Simulation summary

Crystal, Symmetry, System, Functional, Remark, Work function φ [eV]
TaW2Mo, P4mm, "(110) slab, film thickness 6.7 Å", PBEsol, -, 4.84
Ba5ZnIn2, -, "film, in (010) orientation,, ~7 Å thick, indexed on the ordered crystal's axes, outermost Ba replaced by Sr", optB88-vdW, -, 2.55
Hf2PdCu2, P4/mbm, "(100) surface, 13.6 Å film", PBEsol, -, 3.81
La2Rh2Zn, -, "film, in (001) orientation,, thickness: approx. 12 Å, indexing: ordered cell", HSE06, -, 3.38
Y2Pd6B, R-3m, "(0001) slab, film thickness 13.9 Å", PBEsol, -, 4.39
BaCaZn, P4/nmm, "(110) slab, film thickness 8.1 Å", PBEsol, -, 2.67
Lu5Ir2, C2/c, "(001) surface, 3.5 Å film", HISS, -, 2.65
Rh5Zn4Si, P4/mmm, "(101) slab, film thickness 11.6 Å", PBEsol, -, 4.25
WMo, -, "(111) film, about 7 Å thick", r2SCAN, -, 4.25
PdV2S2Se4, C2/m, "sheet, 1 layer", rVV10, -, 5.45
Nb2Ru6B, Fm-3m, "(111) slab, film thickness 4.5 Å", HSE12, -, 4.76
MgTiCuIn, -, "film, in (110) orientation,, about 11 Å thick, with gallium in place of the outermost indium", HSE06, doubtful, 3.87
La2RhSn4, Amm2, "(010) surface, 6.9 Å film", PBEsol, doubtful: the cell's symmetry or starting geometry may have kept it from a lower structure, 3.76
Sr3Mg2Au3Sn, Amm2, "(110) surface, 8.2 Å film", HSE06, -, 2.88
W7Ag, Cmmm, "(100) slab, film thickness 7.9 Å", r²SCAN+SOC, -, 4.22
TaRuRhGe, I-4m2, "(100) slab, film thickness 8.0 Å", HSE06, -, 4.60
hexagonal zirconium monoxide, P-62m, "(10-10) slab, film thickness 16.7 Å", optB86b-vdW, -, 3.77
Au2InSn, R3m, "(11-20) slab, film thickness 7.9 Å", r2SCAN, -, 4.33
ScAuAg, -, "film, in (110) orientation,, about 7 Å thick, with copper in place of the outermost silver", AM05, -, 3.44
Mg3Ir2PtIn3, P-62m, "(10-10) slab, film thickness 6.6 Å", PBEsol, -, 4.30
lautite (CuAsS), -, "(110) slab, film thickness 7.1 Å", PBEsol, -, 4.79
Zr3Se, I-4, "(100) surface, 11.0 Å film", r²SCAN+D3(BJ), -, 3.22
Ag8Al3, C2/m, "(001) slab, film thickness 10.1 Å", r²SCAN+D3(BJ)-ATM+SOC, -, 4.19
V4Rh5, -, "film, in (100) orientation,, ~8 Å thick ({110} of the parent cubic lattice), outermost Rh replaced by Ru", r2SCAN, -, 3.93